Simulation summary

CoIrRuTa (space group #47), uniaxial strain ∥ [100]: -1.6% by DFT-LDA => calculated band gap Eg 0.00 eV